Simulation summary

compound & space group & case & method & remark & result \\
\hline
silicon-rich amorphous SiN:H network in which H makes up 13% of the atoms (Si$_{52}$N$_{56}$H$_{16}$ cell) & - & reaction Si-N + H2 → Si-H + H-N of one molecule with one Si-N bond, one bond chosen as representative, 1.71 Å long, coordination 4 N at the attacked Si and 3 Si at the leaving N, angles to the bond at that N 105° and 117° & r2SCAN on r2SCAN+rVV10 geometries & not checked against measurements; the glass is a bond-switching model & relative energy ΔE of the reactant complex (free gas + empty glass = 0) 0.05 eV \\
amorphous Al$_{3}$O$_{3}$N network & - & one He atom & r2SCAN on r2SCAN+rVV10 geometries & not checked against measurements; a learned potential made the glass & solution energy E$_{sol}$ at the lowest-energy site (gas-phase reference, negative = bound, median over 5 simulation cells) 0.39 eV \\
non-crystalline SiO$_{2}$ with 4.1 surface OH groups per square nanometer & - & reaction O-[C3H9Si]* + TaCl5 → O-TaCl4* + [C3H9Si]Cl at a full inhibitor layer of (dimethylamino)trimethylsilane (bound by SiMe3(NMe2) + H* → SiC3H9* + C2H7N; 2.8 per nm²), 1.45 nm² supercell, gas pressure 10 Pa & transition-state theory on rev-vdW-DF2//r2SCAN+rVV10 & not checked against measurements; an unconfirmed saddle; one patch of a glass that a learned potential made; the slab has a lower form; with estimated vibrations & Arrhenius E$_{a}$ of the reaction from the adsorbed state at 400 °C 1.66 eV; log10 of the first-order rate constant for reaction of the adsorbed species, in s⁻¹, at 400 °C 2.0; base-10 logarithm of the reverse rate coefficient in s⁻¹ at 400 °C 4.4; base-10 logarithm of the reactive sticking coefficient, 400 °C -12.2 \\
CO adsorbed on a free monolayer of WSe2 & - & coverage 0.66 per nm², intact & ωB97M-V//r2SCAN+rVV10 & not checked against measurements & adsorption energy (negative if bound) -0.12 eV \\
clean (110) surface of NiAl & - & Cl atom (bonded to Al and 2 Ni of the surface) of reacted GeCl4 (split into Cl3Ge (on Al and Ni) and Cl (on Al and Ni)), areal coverage of 1.08 per square nanometer & RPBE ΔSCF on r2SCAN+rVV10 geometries & its lab check passed, but had no case like this; other products may be lower & Cl 2p3/2 core-level binding energy (CLBE, Fermi-level reference, aligned to one measured peak) 198.90 eV \\
AlHF2 adsorbed on Mo(110) & - & - & rev-vdW-DF2 & this method missed its lab check on binding energies; a bond is so stretched that an adsorbate may be little more than its pieces & harmonic Gibbs free energy of adsorption at 10 Pa and 200 °C -1.21 eV; harmonic Gibbs free energy of adsorption at 10 Pa and 300 °C -0.96 eV; harmonic Gibbs free energy of adsorption at 10 Pa and 400 °C -0.72 eV \\
Al3Li & Pm-3m & interstitial Li, in an open site, not as a dumbbell, lowest such form found & r2SCAN + dilute-defect thermodynamics with r2SCAN vibrations & not checked against measurements & lg c$_{d}$ at thermal equilibrium, 400 °C, stoichiometric material, c$_{d}$ per lattice site -15.9; lg c$_{d}$ at thermal equilibrium, 400 °C, +0.2 at.% Al off stoichiometry, c$_{d}$ per lattice site -15.9; lg c$_{d}$ at thermal equilibrium, 400 °C, +0.2 at.% Li off stoichiometry, c$_{d}$ per lattice site -15.8 \\
wurtzite GaN & P63mc & vacancy of Ga, charge -2, spin 1/2, about Cs symmetry, nucleus: N with 3 Ga at 1.84 to 1.85 Å, 3.53 Å from the atom with the most spin, mean of 3 alike & DD-PBE0 on HSE06 geometries & - & a$_{iso}$(¹⁴N) 2.24 MHz; ¹⁴N anisotropic hyperfine constant b (A∥ = a + 2b) 1.37 MHz; C$_{Q}$(¹⁴N) -2.36 MHz; Voronoi spin population of the atom 0.025 electrons \\
H$_{2}$* → 2 H* on Ru(0001) & - & - & r2SCAN+rVV10//rev-vdW-DF2 & not checked against measurements & surface reaction energy ΔE, each adsorbate in its own cell -0.77 eV \\
one oxygen atom introduced into the amorphous Ta$_{50}$N$_{32}$O$_{18}$ structure & - & in one cell, at the highest saddle of the easiest endless path, with nearby atoms Ta 1.93, Ta 1.97, Ta 2.30, Ta 2.41 Å away & DFT (r2SCAN) & a learned potential made the glass & Bader effective charge of O -1.28 e; rough estimate of the partial volume of oxygen 10.1 Å3; maximum host-atom displacement (Ta atom) 0.41 Å \\
the gas-phase dissociation BCl2(NMe2)⁺ → BCl2 + NMe2⁺ & - & - & ωB97M-V//ωB97X-D3(BJ) & not checked against measurements; a ground state's spin is unsure; the ion is taken intact, though it has a lower isomer & E$_{diss}$ at 0 K 5.14 eV \\
monoclinic HfO2 & P21/c & vacancy of O next to a vacancy of O, charge -2, on the O site with 4 Hf at 2.14 to 2.25 Å, atom: O with 3 Hf at 2.00 to 2.33 Å, 4.0 Å from the defect & PBEsol ΔSCF on r2SCAN geometries & such values missed their lab check; the ground state's spin is unsure & O 1s core-level shift relative to the same site in the perfect crystal -0.65 eV; O 1s BE shift referenced to the mean over O sites in the pristine host -0.89 eV \\
cubic SrTiO$_{3}$ & Pm-3m & Si$_{Ti}$ center & hybrid DFT (HSE06) & the carriers may be the host's own; a charge may not be stable; a further charge may be stable & most positive thermodynamically stable charge state 2 e \\
cyclo[CH(SiH$_{3}$)CHCHCHCH] on Ru/Si-terminated RuSi(110) in the CsCl structure type & - & - & rev-vdW-DF2 & - & d$_{min}$(Si–Ru), adsorbate Si to surface Ru 2.44 Å; shortest silicon-silicon bond from adsorbate to surface 2.67 Å; d$_{min}$(H–Ru), adsorbate H to surface Ru 1.69 Å; d$_{min}$(C–Ru), adsorbate C to surface Ru 2.27 Å; longest Si-H bond length in the adsorbate 1.81 Å; adsorbate Si–C bond length 1.95 Å \\
splitting of the germanium–hydrogen bond of Ge(GeH$_{3}$)$_{2}$(SiH$_{3}$)–H (a cluster mimicking SiGe) by the OH⁻ anion in water & - & reactants plus 3 explicit H2O, etchant conc. 1 M, direct non-adduct route & LC-ωPBE-D3(BJ)/SMD//B3LYP-D4 & this method missed its lab check; the change with temperature is unreliable; ωB97M-V's barriers for Ge and SiGe are far above those from measured etch rates & log10 of the per-bond transition state theory rate in s⁻¹ at 80 °C in 1 M etchant -8.0 \\
CoSi$_{2}$(111) (bare, Si-Co-Si termination) & - & Cl atom (bonded to Hf; one of 2 alike) of intact adsorbed HfCl4, areal coverage of 0.91 per square nanometer & r2SCAN ΔSCF on r2SCAN+rVV10 geometries & not checked against measurements; at best metastable, as a reacted form is lower & Cl 2p3/2 core-electron binding energy shift (ΔCEBE) relative to Cl bound to Hf in an isolated HfCl$_{4}$ molecule once the adsorbate-free substrate's work function is added -2.60 eV; Cl 2p3/2 initial-state shift vs. Hf-bound Cl in HfCl$_{4}$(g), adsorbate-free surface work function added -0.56 eV; Cl 2p3/2 final-state shift (screening part only) vs. Hf-bonded Cl in HfCl$_{4}$(g), after adding the adsorbate-free surface work function -2.04 eV \\
reactant complex of the gas-phase reaction Ru(dmbd)(CO)2 + SiH3NHSiH3 → RuH(N(SiH3)2)(dmbd)(CO)2 & - & singlet; second reactant: a molecular model of an imide bridge; surface modeled: silicon nitride; dmbd: 2,3-dimethylbutadiene & PBE0-D3(BJ)//ωB97X-D3(BJ) & not checked against measurements & ΔH_298 with respect to the isolated reactants -117.7 kJ mol⁻¹ \\
polar orthorhombic (Pca21) Hf0.5Zr0.5O2 with Ti on 6.25% of the cation sites & - & stress-free, one quasi-random Hf15Zr15Ti2O64 cell & r2SCAN+rVV10 & not checked against measurements & unit-cell parameter a 5.243 Å; lattice constant b 5.019 Å; c-axis lattice constant 5.049 Å \\
second transition state in the aqueous cleavage of the Si-O bond of Si(OSiH3)2(CH3)-OSiH3 (a cluster model of a low-k organosilicate) by acid hydrolysis with H3O⁺ & - & 3 further explicit waters, etchant at 1 mol/L, associative path; at this point: Si-O breaks & ωB97M-V/SMD//B3LYP-D4 & - & Si-O WBO (bond to leaving group) 0.23; central Si atomic charge (IAO) 1.80 e; IAO-derived partial atomic charge on the O being displaced -0.85 e \\
Al(EtCp)(CH3)2 adsorbed on Al-terminated RuAl(100) & - & - & detailed balance with unit sticking on rev-vdW-DF2 & this method missed its lab check on binding energies & log10 k$_{des}$(200 °C) in s⁻¹ 0.9; log10 k$_{des}$(300 °C) in s⁻¹ 4.2; log10 k$_{des}$(400 °C) in s⁻¹ 6.5 \\
single Cu adatom on Co(0001) with Ge in a quarter of its top layer & - & - & RPBE & not checked against measurements; the added element's arrangement is assumed & hopping barrier along the easiest diffusion direction 0.286 eV \\
gas-phase reaction Hf(MeCp)2(CH3)2 + Si(OH)(NH2)3 → Hf(OSi(NH2)3)(MeCp)(CH3)2 + MeCpH & - & second reactant: a molecular model of a silanol on nitride; surface modeled: silicon nitride; MeCpH: 1-methylcyclopentadiene & PBE0-D3(BJ)//ωB97X-D3(BJ) & not checked against measurements; part of the path wasn't followed, so the barrier may be higher & enthalpy barrier at 298 K with respect to the free reactants on the singlet potential energy surface 50.1 kJ mol⁻¹ \\
bare Al(111) surface & - & Si atom (in ClH2Si; bonded to 2 H and Cl, and to Al of the surface) of reacted SiH2Cl2 (split into ClH2Si (on Al) and Cl (on Al)), areal coverage of 0.91 per square nanometer & RPBE ΔSCF on r2SCAN+rVV10 geometries & not checked against measurements; other products may be lower & Si 2p3/2 core-level shift relative to Si bonded to 2 H and 2 Cl in gas-phase SiH$_{2}$Cl$_{2}$ after adding the work function of the adsorbate-free surface -4.39 eV \\
the gas-phase dissociative electron attachment e⁻ + ZrI2 → ZrI⁻ + I & - & - & PBE0-D3(BJ)//ωB97X-D3(BJ) & not checked against measurements & thermochemical threshold E$_{th}$(0 K) 2.79 eV \\
In-O bond-breaking reaction in wet etching of In silicate (cluster model [In(OH)$_{3}$-OSi(OH)$_{3}$]⁻) by aqueous H$_{3}$PO$_{4}$ & - & microsolvated by 3 extra waters, 1 mol/L etchant, metal binds the entering ligand first & r2SCAN-D4/SMD//B3LYP-D4 & this method missed its lab check; the change with temperature is unreliable; the metal has fewer neighbors than in many solids, so may react far more easily than its film; the metal may hold too few waters; ωB97M-V's barriers on metals are below measured ones; forms with a further bridge, which can be much lower, were left out & log10 of the per-bond transition state theory rate in s⁻¹ at 80 °C in 1 M etchant 7.2; log10 of the per-bond transition state theory rate in s⁻¹ at 160 °C in 1 M etchant 8.2 \\
bare TiN(100) slab & - & reaction ZrCl4 → ZrCl3* + Cl* at a full inhibitor layer of butanethiol (bound by BuSH → C4H9S* + ½ H2; 5.6 per nm²), less one molecule per cell,, 1.78 nm² supercell & optB88-vdW//r2SCAN+rVV10 & not checked against measurements; an unconfirmed saddle; the inhibitors move aside, over an unknown barrier; the reference layer relaxed to a lower form & transition-state energy relative to the separated reactants 0.80 eV; ΔE‡ shift of the TS level by the inhibitor (inhibited − uninhibited, best site on each) 2.95 eV \\
Ti$_{2}$AlN & P6$_{3}$/mmc & H bound to the Al vacancy, H in 3-fold Ti coordination & DFT (r2SCAN) & - & closest H-Ti contact 1.93 Å; distance from H to the nearest ideal Al lattice site (vacant) 1.34 Å \\
Ta(NH$_{3}$)Br$_{5}$* → Ta(NH$_{3}$)Br$_{4}$* + Br* on the N-terminated ε-TaN(10-11) surface & - & - & r2SCAN+rVV10//rev-vdW-DF2 & this method puts whole depositions too far uphill & surface reaction energy ΔE, each adsorbate in its own cell -3.74 eV \\
MgAl2O4 spinel & Fd-3m & Mo on Al's site, with the pure elements as reservoirs & hybrid DFT (HSE06) & a hybrid suits this metal reservoir poorly; not checked against measurements & E$_{f}$(q = -1, E$_{F}$ = E$_{VBM}$) 10.90 eV \\
C & Fd-3m & Fe on C's site, net spin 0 μB at charge 0 and 1 μB at charge -1 & hybrid DFT (HSE06) & such values missed their lab check & energy released on relaxing charge state 0 from the equilibrium geometry of charge state -1 to its own 0.24 eV; dimensionless Huang–Rhys coupling constant S for the defect relaxing in charge state 0 from its charge -1 geometry 4.5; accepting-mode phonon energy ħΩ for charge state 0, along the 0/-1 configuration coordinate 52 meV; energy released on relaxing charge state -1 from the equilibrium geometry of charge state 0 to its own 0.25 eV; dimensionless Huang–Rhys coupling constant S for the defect relaxing in charge state -1 from its charge 0 geometry 4.6; accepting-mode phonon energy ħΩ for charge state -1, along the 0/-1 configuration coordinate 54 meV \\
amorphous In-Ga-Zn-O (In:Ga:Zn = 4:2:3) & - & Zn atom (bonded to 5 O; 2.29 Å from the defect) at an O vacancy holding one H (charge -1; as H on metal; the missing O was bonded to 2 In and 2 Zn; nearest metals In at 2.1 Å, Zn at 2.2 Å, Zn at 2.3 Å, In at 2.4 Å and In at 2.8 Å) & LAK on r2SCAN geometries & such values missed their lab check; a learned potential made the glass; it may ionize in a larger cell; metals trap two of the electrons, and in HSE06 such forms are almost never as stable as charge +1 & nuclear quadrupole coupling constant C_Q of ⁶⁷Zn 21.5 MHz \\
organosilicate glass (SiCOH) with one methyl group to three Si (modelled as Si30C10O55H30) & - & one He atom, at one cell's bottleneck, in a ring of 9 Si and 9 O atoms, centred 2.13 Å from the nearest atom of the undisturbed glass, closest contact He to H 2.21 Å & r2SCAN+rVV10 & the glass is a bond-switching model; the top is approximate, as no saddle converged & length of the activated jump 5.1 Å; greatest start-to-end displacement of an atom of the glass matrix in the activated hop 0.1 Å; single-hop migration barrier from the shallower site (coarser settings) 0.06 eV; diffusion barrier of that individual hop from its more stable site, with coarser settings 0.08 eV \\